First-principles data

H2Hg2SiO5 (#44)
functional: HSE06@PBE
calculated lowest direct bandgap: 2.684 eV

rocksalt SnTe (#225), +2% equibiaxial strain in (001), other strain components zero
functional: DFT-PBEsol
remark: without LO-TO splitting
ω_max(Γ): 25 cm-1
lab value: unstrained SnTe (rock salt, Fm-3m): zone-centre TO phonon 3.2 meV (4 K)

Hf3TiO8 (P-4m2)
functional: DFT-PBEsol
remark: without LO-TO splitting
ω_max(Γ): 706 cm-1

InS, sheet
functional: DFT-PBE
calculated bandgap: 1.64 eV

Ge5SiN8 (F-43m), +4.5% uniaxial strain along [111]
functional: PBE+D3(BJ)
calculated bandgap: 1.65 eV

ordered W0.5Mo0.5N (#44)
functional: DFT-r2SCAN
mean density of states in a window of roughly ±0.2 eV centred on E_F: 0.507 states/eV per atom
mean Fermi velocity ⟨v_F⟩: 6.025 10⁵ m/s

KAsO2 (#166)
functional: DFT-PBEsol
remark: doubtful
harmonic average of the effective mass of holes over crystal directions: 2.241 m₀

rutile GeO2 (P42/mnm)
functional: DFT-PBE
remark: doubtful
calculated lowest direct bandgap: 1.200 eV
lab value: band gap 4.68 eV (rutile)